CuTlCsF<sub>6</sub> [Imma] / r2SCAN / n-type DOS effective mass 1.6 m0 / effective density of states in the conduction band at 300 K 4.9e+19 cm^-3 / separation between the lowest conduction band and the next one of the same spin 0.18 eV / m<sub>h</sub>* 3.2 m0 / hole DOS effective mass 4.8 m0 / N<sub>V</sub> (300 K) 2.7e+20 cm^-3
H<sub>3</sub>S<sub>2</sub> [P1] / r2SCAN+rVV10 / n-type DOS effective mass 1.6 m0 / effective density of states in the conduction band at 300 K 4.9e+19 cm^-3 / energy separation to the next conduction band 0.96 eV / m<sub>h</sub>* 3.9 m0 / hole DOS effective mass 7.5 m0 / N<sub>V</sub> (300 K) 5.2e+20 cm^-3
ZnNaKCl<sub>4</sub> [P2<sub>1</sub>/m] / r2SCAN+rVV10 / n-type DOS effective mass 0.44 m0 / effective density of states in the conduction band at 300 K 7.4e+18 cm^-3 / energy separation to the next conduction band 1.34 eV / m<sub>h</sub>* 1.8 m0 / hole DOS effective mass 3.7 m0 / N<sub>V</sub> (300 K) 1.7e+20 cm^-3
MnSr<sub>2</sub>BaSe<sub>4</sub> [Cmcm] / r2SCAN+rVV10 / n-type DOS effective mass 0.72 m0 / effective density of states in the conduction band at 300 K 1.5e+19 cm^-3 / separation between the lowest conduction band and the next one of the same spin 0.11 eV / m<sub>h</sub>* 1.6 m0 / hole DOS effective mass 2.8 m0 / N<sub>V</sub> (300 K) 1.2e+20 cm^-3
UNa<sub>2</sub>RbCl<sub>6</sub> [R3] / r2SCAN+U / n-type DOS effective mass 3.3 m0 / effective density of states in the conduction band at 300 K 1.5e+20 cm^-3 / separation between the lowest conduction band and the next one of the same spin 0.01 eV / separation between E<sub>c</sub>↑ and E<sub>c</sub>↓ 0.25 eV / hole DOS effective mass 36 m0 / N<sub>V</sub> (300 K) 5.5e+21 cm^-3
KTi4Cl11 [P1] / r2SCAN+U / n-type DOS effective mass 2.3 m0 / effective density of states in the conduction band at 300 K 8.9e+19 cm^-3 / separation between the lowest conduction band and the next one of the same spin 0.29 eV / separation between E<sub>c</sub>↑ and E<sub>c</sub>↓ 0.26 eV / m<sub>h</sub>* 3.1 m0 / hole DOS effective mass 4.4 m0
PuScPbO<sub>6</sub> [P-31c] / r2SCAN / n-type DOS effective mass 5.5 m0 / effective density of states in the conduction band at 300 K 3.2e+20 cm^-3 / separation between the lowest conduction band and the next one of the same spin 0.00 eV / m<sub>h</sub>* 3.0 m0 / hole DOS effective mass 7.9 m0 / N<sub>V</sub> (300 K) 5.5e+20 cm^-3
Y2TiS5 [Pnma] / r2SCAN / n-type DOS effective mass 5.4 m0 / effective density of states in the conduction band at 300 K 3.2e+20 cm^-3 / energy separation to the next conduction band 0.00 eV / m<sub>h</sub>* 0.62 m0 / hole DOS effective mass 0.60 m0 / N<sub>V</sub> (300 K) 1.2e+19 cm^-3
AlMnKO<sub>4</sub> [P2/m] / r2SCAN+U / n-type DOS effective mass 4.7 m0 / effective density of states in the conduction band at 300 K 2.6e+20 cm^-3 / separation between the lowest conduction band and the next one of the same spin 0.49 eV / m<sub>h</sub>* 3.7 m0 / hole DOS effective mass 7.9 m0 / N<sub>V</sub> (300 K) 5.5e+20 cm^-3
HfLi<sub>2</sub>I<sub>6</sub> [R-3] / r2SCAN+rVV10 / n-type DOS effective mass 5.0 m0 / effective density of states in the conduction band at 300 K 2.8e+20 cm^-3 / energy separation to the next conduction band 0.08 eV / m<sub>h</sub>* 1.1 m0 / hole DOS effective mass 1.8 m0 / N<sub>V</sub> (300 K) 5.8e+19 cm^-3
TaTiBa<sub>2</sub>O<sub>6</sub> [Immm] / r2SCAN+U / n-type DOS effective mass 1.3 m0 / effective density of states in the conduction band at 300 K 3.6e+19 cm^-3 / separation between the lowest conduction band and the next one of the same spin 0.05 eV / m<sub>h</sub>* 3.3 m0 / hole DOS effective mass 4.7 m0 / N<sub>V</sub> (300 K) 2.5e+20 cm^-3
RbCN<sub>3</sub>O<sub>6</sub> [P2<sub>1</sub>/c] / r2SCAN / n-type DOS effective mass 18 m0 / effective density of states in the conduction band at 300 K 1.9e+21 cm^-3 / energy separation to the next conduction band 0.00 eV / m<sub>h</sub>* 36 m0 / hole DOS effective mass 22 m0 / N<sub>V</sub> (300 K) 2.5e+21 cm^-3
AgAlGeO4 [I-4] / r2SCAN / n-type DOS effective mass 0.41 m0 / effective density of states in the conduction band at 300 K 6.5e+18 cm^-3 / energy separation to the next conduction band 4.73 eV / m<sub>h</sub>* 4.5 m0 / hole DOS effective mass 15 m0 / N<sub>V</sub> (300 K) 1.4e+21 cm^-3
VMgCuO<sub>4</sub> [Cmcm] / r2SCAN / n-type DOS effective mass 7.3 m0 / effective density of states in the conduction band at 300 K 5e+20 cm^-3 / energy separation to the next conduction band 0.22 eV / m<sub>h</sub>* 3.3 m0 / hole DOS effective mass 7.9 m0 / N<sub>V</sub> (300 K) 5.6e+20 cm^-3
HgSrF<sub>4</sub> [P4/mmm] / r2SCAN / n-type DOS effective mass 0.53 m0 / effective density of states in the conduction band at 300 K 9.8e+18 cm^-3 / m<sub>h</sub>* 4.1 m0 / hole DOS effective mass 5.8 m0 / N<sub>V</sub> (300 K) 3.5e+20 cm^-3 / energy separation between the two highest valence bands 0.00 eV
TiNiLi<sub>2</sub>O<sub>4</sub> [P2/m] / r2SCAN+U / n-type DOS effective mass 5.8 m0 / effective density of states in the conduction band at 300 K 3.5e+20 cm^-3 / separation between the lowest conduction band and the next one of the same spin 0.00 eV / m<sub>h</sub>* 2.8 m0 / hole DOS effective mass 6.8 m0 / N<sub>V</sub> (300 K) 4.5e+20 cm^-3
K2LiRhCl6 [P-3m1] / r2SCAN+rVV10 / n-type DOS effective mass 4.1 m0 / effective density of states in the conduction band at 300 K 2.1e+20 cm^-3 / energy separation to the next conduction band 0.40 eV / m<sub>h</sub>* 3.6 m0 / hole DOS effective mass 7.0 m0 / N<sub>V</sub> (300 K) 4.6e+20 cm^-3
UCu<sub>2</sub>Tl<sub>2</sub>S<sub>4</sub> [C2/m] / r2SCAN / n-type DOS effective mass 4.3 m0 / effective density of states in the conduction band at 300 K 2.2e+20 cm^-3 / separation between the lowest conduction band and the next one of the same spin 0.07 eV / separation between E<sub>c</sub>↑ and E<sub>c</sub>↓ 0.44 eV / m<sub>h</sub>* 1.6 m0 / hole DOS effective mass 2.4 m0
Hg<sub>3</sub>S<sub>2</sub> [Fdd2] / r2SCAN+rVV10 / n-type DOS effective mass 1.8 m0 / effective density of states in the conduction band at 300 K 5.9e+19 cm^-3 / energy separation to the next conduction band 0.09 eV / m<sub>h</sub>* 0.70 m0 / hole DOS effective mass 1.3 m0 / N<sub>V</sub> (300 K) 3.6e+19 cm^-3
Cr<sub>2</sub>PdNa<sub>3</sub>S<sub>6</sub> [C2/m] / r2SCAN / n-type DOS effective mass 6.2 m0 / effective density of states in the conduction band at 300 K 3.8e+20 cm^-3 / separation between the lowest conduction band and the next one of the same spin 0.11 eV / m<sub>h</sub>* 1.7 m0 / hole DOS effective mass 2.7 m0 / N<sub>V</sub> (300 K) 1.1e+20 cm^-3
arsenic monoselenide (AsSe) [P2<sub>1</sub>2<sub>1</sub>2<sub>1</sub>] / r2SCAN+rVV10 / n-type DOS effective mass 0.90 m0 / effective density of states in the conduction band at 300 K 2.1e+19 cm^-3 / energy separation to the next conduction band 0.13 eV / m<sub>h</sub>* 1.3 m0 / hole DOS effective mass 1.2 m0 / N<sub>V</sub> (300 K) 3.5e+19 cm^-3
Ni<sub>4</sub>Ti<sub>3</sub>Sb<sub>4</sub> [I-42m] / r2SCAN / n-type DOS effective mass 2.6 m0 / effective density of states in the conduction band at 300 K 1e+20 cm^-3 / energy separation to the next conduction band 0.00 eV / m<sub>h</sub>* 0.99 m0 / hole DOS effective mass 2.8 m0 / N<sub>V</sub> (300 K) 1.2e+20 cm^-3
AuCs<sub>2</sub>Br<sub>7</sub> [I4/mmm] / r2SCAN+rVV10 / n-type DOS effective mass 1.4 m0 / effective density of states in the conduction band at 300 K 4.4e+19 cm^-3 / energy separation to the next conduction band 0.71 eV / m<sub>h</sub>* 0.77 m0 / hole DOS effective mass 8.0 m0 / N<sub>V</sub> (300 K) 5.6e+20 cm^-3
IrLaSr<sub>2</sub>O<sub>6</sub> [C2/m] / r2SCAN / n-type DOS effective mass 3.9 m0 / effective density of states in the conduction band at 300 K 1.9e+20 cm^-3 / separation between the lowest conduction band and the next one of the same spin 0.04 eV / m<sub>h</sub>* 2.9 m0 / hole DOS effective mass 3.5 m0 / N<sub>V</sub> (300 K) 1.7e+20 cm^-3